hexagonal Al3In2RhY3 (P-62m)
functional: PBEsol+DMFT
largest long-lived d-shell local moment in the paramagnetic state: 0.028 μB
maximum instantaneous local moment of a d shell: 1.173 μB
quasiparticle mass enhancement factor m*/mb: 1.009